Computed values

- SiGeO4 (1 0 0) (Cmmm), 12.3 Å film: DFT (PBE) conduction band minimum below the vacuum level 5.60 eV
- Ta2O5 (0 1 0) (Cmmm), 19.7 Å film: PBE0@PBE conduction band minimum below the vacuum level 3.78 eV; vs expt.: Ta2O5 (phase not stated): electron affinity 3.3 eV
- SnSi3 (11-20) (P3m1), 4.1 Å film, hydrogen-capped: SCAN conduction band minimum below the vacuum level 2.77 eV
- GaAlP2, (11-20) film, about 8 Å thick ({110} on the underlying cubic axes), with Sb for the outermost P: HSE06@PBE conduction band minimum below the vacuum level 3.84 eV
- Mo3Se2S4 (P1), atomically thin sheet, 1 layer: DFT-LDA conduction band minimum below the vacuum level 4.21 eV
- Janus SnSSe (P3m1), atomically thin sheet, 3 layers: PBE+D3(BJ) (remark: doubtful) conduction band minimum below the vacuum level 5.71 eV
- ZnBe3O4 (1 1 0) (Amm2), 3.9 Å film: DFT (PBEsol) conduction band minimum below the vacuum level 3.10 eV
- HfSnO4 (P21/c), (010) surface, 9.6 Å film: DFT (PBEsol) conduction band minimum below the vacuum level 5.42 eV
- Sr3BaF4I4, atomically thin sheet: DFT (PBEsol) (remark: doubtful) conduction band minimum below the vacuum level 2.44 eV
- anatase HfO2 (1 0 0) (I41/amd), 7.9 Å film: DFT (PBE) conduction band minimum below the vacuum level 2.30 eV; vs expt.: HfO2 (phase not stated): electron affinity 2.7 eV
- LiOH (P4/nmm), atomically thin sheet, 3 layers: HSE06@PBE conduction band minimum below the vacuum level 0.86 eV
- KRbBrI (1 1 0) (P4/mmm), 7.1 Å film: HSE03 conduction band minimum below the vacuum level 1.59 eV
- Hf4Se5S3, sheet: DFT (PBE) conduction band minimum below the vacuum level 5.07 eV
- 4H-SnSe2, atomically thin sheet, 1 layer: DFT (PBE) conduction band minimum below the vacuum level 5.18 eV; vs expt.: SnSe2 (P-3m1): electron affinity 5.18 eV (n-type)
- MoS2, sheet: HSE03 conduction band minimum below the vacuum level 4.28 eV
- ZnCdO2 (0 1 0) (Pmc21), 12.1 Å film: DFT (PBE) conduction band minimum below the vacuum level 5.03 eV